First-principles data

Calculations on P2 adsorbed on Al/Ni-terminated NiAl(110) with rev-vdW-DF2 (remark: some starts fell apart, so it may be short-lived) yield a shortest bond from adsorbate P to surface Ni of 2.21 Å, a shortest bond from adsorbate P to surface Al of 2.46 Å and a P-P bond length within the adsorbate of 2.21 Å.